Task: estimate the DFT (r2SCAN) result for the 197Au Mössbauer spectrum of Al4 Au4 Mg5 (I4/m, #87).
Answer: Au quadrupole splitting 0.40 mm/s, main component V_zz of the EFG tensor at Au 3.63 ×10²¹ V/m² and η_Q(Au) 0.46

Task: estimate the DFT (r2SCAN) result for Cr1 Ni4 (Immm, #71).
Answer: ΔE_hull 36 meV per atom, cohesive energy (E_coh) 4.38 eV per atom, Fermi-level density of states 1.21 per eV per atom, band value of the electronic specific heat coefficient 14.25 mJ/(mol K²) and ρ_calc 8.69 g/cm3

Task: estimate the DFT (r2SCAN) result for the 197Au Mössbauer spectrum of Au2 In1 La5 (I4/mcm, #140).
Answer: Au quadrupole splitting 1.09 mm/s, main component V_zz of the EFG tensor at Au 8.94 ×10²¹ V/m² and η_Q(Au) 0.99

Q: What does DFT (r2SCAN) give for La1 Mg4 Pt2 (P42/mnm, #136)?
A: The main component V_zz of the EFG tensor at Pt is 19.1 ×10²¹ V/m² and the η_Q(Pt) is 0.57.

Task: estimate the HSE06 + spin-orbit coupling result for the InxAl1−xN (x = 0.3125)/AlxGa1−xN (x = 0.125) heterojunction (substrate: GaN(0001)) (remark: the electron barrier from the first layer into the second missed its lab check).
Answer: calculated band gap E_g of In0.3125Al0.6875N 3.204 eV

Task: estimate the r2SCAN + spin-orbit coupling result for dichromium carbide (Pbcn, #60).
Answer: magnetocrystalline anisotropy coefficient 0.089 MJ/m³ and magneto-crystalline anisotropy energy E_MCA 0.0088 meV per magnetic atom

Task: estimate the GW (G₀W₀@r2SCAN) result for As1 Ba1 F1 Zn1 (P4/nmm, #129).
Answer: calculated bandgap 1.3 eV

Task: estimate the r2SCAN + spin-orbit coupling result for mobile electrons in Mo2 Se6 W1 (P3m1, #156) (remark: The undoped crystal's own electrons and holes change the coefficient by 10 μV/K or more up to 10¹⁸ per cm³ at 900 K, and the second set's often at heavier doping and lower temperature too. Those values hang on the gap, and on giving electrons and holes the same relaxation time. r2SCAN usually makes a gap too narrow. HSE06 gives these bands a gap of 1.30 eV).
Answer: largest ratio of power factor to scattering time at 300 K 21 ×10¹⁰ W/(m K² s), largest ratio of power factor to scattering time at 600 K 45 ×10¹⁰ W/(m K² s) and largest ratio of power factor to scattering time at 900 K 61 ×10¹⁰ W/(m K² s)

Task: estimate the DFT (r2SCAN) result for Ba2SrCaAu (P4/mmm).
Answer: main component V_zz of the EFG tensor at Au -12.2 ×10²¹ V/m², η_Q(Au) 0.00 and Au NQCC (absolute value) 162 MHz

Q: What does r2SCAN + spin-orbit coupling give for CrCuAl2 (P4/mmm)?
A: The chromium orbital moment m_orb for S ∥ c is -0.009 Bohr magnetons and the orbital moment per Cr atom (M ∥ a) is -0.008 Bohr magnetons.

Q: What does r2SCAN + spin-orbit coupling give for Fe1 Ge2 Zr1 (P4/nmm, #129)?
A: The magnetocrystalline anisotropy coefficient is -0.54 MJ/m³ and the magneto-crystalline anisotropy energy E_MCA is -0.23 meV per magnetic atom.

Q: What does r2SCAN + spin-orbit coupling give for Cr4TiTe8 (P-3m1)?
A: The magnetocrystalline anisotropy coefficient is 0.67 MJ/m³, the magneto-crystalline anisotropy energy E_MCA is 0.35 meV per magnetic atom, the magnetocrystalline anisotropy field μ₀H_A is 4.1 T, the magnetic hardness parameter √(K/(μ₀M_s²)) is 2.25 and the theoretical maximum energy product is 33 kJ/m³.

Task: estimate the r2SCAN + spin-orbit coupling result for mobile electrons in Ge2 Ir1 Y1 (Immm, #71) (remark: The undoped crystal's own electrons and holes change the coefficient by 10 μV/K or more up to 10²¹ per cm³ at 300 K, up to 10²¹ at 600 K and up to 10²¹ at 900 K, and the second set's often at heavier doping and lower temperature too. Those values hang on the overlap, and on giving electrons and holes the same relaxation time. HSE06 gives these bands no gap).
Answer: Seebeck coefficient at 300 K and a carrier concentration of 1e+20 cm⁻³ -4 uV/K

Q: What does DFT (r2SCAN) give for the 193Ir Mössbauer spectrum of Eu2 Ir1 Li1 O6 (P21/c, #14)?
A: The Ir quadrupole splitting is 0.57 mm/s, the main component V_zz of the EFG tensor at Ir is 3.52 ×10²¹ V/m² and the η_Q(Ir) is 0.59.

Task: estimate the HSE06 + spin-orbit coupling result for holes in Ba3SiO (Imma).
Answer: Seebeck coefficient at 600 K and a carrier concentration of 1e+18 cm⁻³ 242 uV/K, Seebeck coefficient at 600 K and a carrier concentration of 1e+19 cm⁻³ 301 uV/K, Seebeck coefficient at 600 K and a carrier concentration of 1e+20 cm⁻³ 161 uV/K and Seebeck coefficient at 600 K and a carrier concentration of 1e+21 cm⁻³ 85 uV/K

Task: estimate the r2SCAN+rVV10 result for C12H10CoN4O6V2 (P-1, #2).
Answer: average net Bader charge per Co atom 1.44 e, average net Bader charge per V atom 2.25 e, average net Bader charge per C atom 0.36 e, average net Bader charge per O atom -1.02 e, average net Bader charge per N atom -1.34 e and average net Bader charge per H atom 0.12 e